| compound | space group | method | density [g cm⁻³] |
|---|---|---|---|
| Au₂GeSrZn | Imm2 | r2SCAN | 9.57 |